[r2SCAN meta-GGA] trigonal ordered Cs1.5Rb0.5NaAs(11-20) surface (space group P3m1, trigonal), thickness t = 10.8 Å: calculated direct band gap = 0.444 eV
[HSE06 hybrid DFT] tetragonal ordered GaP0.8As0.2 (space group I-4m2, tetragonal): calculated direct band gap = 2.231 eV [expt.: GaP0.8As0.2 (alloy, F-43m): smallest direct gap = 2.44 eV (polycrystal, 1e+17 carriers per cm³, 300 K, electroreflectance)]
[HSE06 hybrid DFT] orthorhombic InGaNAs(110) surface (space group Pmc21, orthorhombic), thickness t = 6.6 Å: calculated direct band gap = 1.816 eV
[r2SCAN meta-GGA] copper indium sulfide, (010)-oriented film, film thickness ~8 Å, plane indexed on the ordered lattice, O replacing the outermost S atoms: calculated direct band gap = 0.585 eV
[MGGAC] HfFeRhAl (space group F-43m): calculated direct band gap = 0.650 eV
[HSE06+D3(BJ)] W3S4Te2 (space group Cm), sheet, 2 layers: calculated direct band gap = 0.925 eV
[PBE0@PBE] hexagonal Ba2TlPCl2(11-20) surface (space group P-6m2, hexagonal), thickness t = 6.7 Å: calculated direct band gap = 1.508 eV
[HISS] lisiguangite (CuPtBiS3), (001) facet, thickness t = 12.5 Å: calculated direct band gap = 1.950 eV
[AM05] P4N6O (space group Pnnm), (010) surface, 3.4 Å film: calculated direct band gap = 0.897 eV
[HSE06 hybrid DFT] monoclinic CuGaOS (space group P21/c, monoclinic): calculated direct band gap = 1.172 eV
[mTASK] monoclinic ZnPSeS2 (space group C2/m, monoclinic), free-standing 2D crystal, 2 monolayers: calculated direct band gap = 3.469 eV
[vdW-DF2] tetragonal SrInN(100) surface (space group P4/nmm, tetragonal), thickness t = 3.8 Å: calculated direct band gap = 0.871 eV